Calculated properties

We ran a photodiode's simulation (drift-diffusion, with HSE06's gap and AMSET on r²SCAN's bands) on Ge$_3$Ir$_2$Te$_3$ (space group R$\bar{3}$) and found that its saturation current density is 18975.2 A/cm². We ran a photodiode's simulation (drift-diffusion, with HSE06's gap and AMSET on r²SCAN's bands) on GeSbSe (space group Pnna) and found that its saturation current density is 195.4 A/cm² and its quantum efficiency at 355 nm is 100 %. We ran a photodiode's simulation (drift-diffusion, with HSE06's gap and carriers and r²SCAN's spectrum) on Mg3MoO6 (space group R3) (remark: for evenly absorbed light, since the calculation absorbs none) and found that its saturation current density is 768.3 A/cm². When Na2HgSnSe4 (space group I-4) is calculated with a photodiode's simulation (drift-diffusion, with HSE06's gap and AMSET on r²SCAN's bands), the saturation current density is 3043.6 A/cm². When CdK$_2$GeS$_4$ (space group I$\bar{4}$2m) is calculated with a photodiode's simulation (drift-diffusion, with HSE06's gap and AMSET on r²SCAN's bands) (remark: for evenly absorbed light, since the calculation absorbs none), the saturation current density is 2140.0 A/cm². When Sc$_2$CuKSe$_4$ (space group Cmcm) is calculated with a photodiode's simulation (drift-diffusion, with HSE06's gap and AMSET on r²SCAN's bands), the saturation current density is 2587.3 A/cm² and the quantum efficiency at 470 nm is 98 %.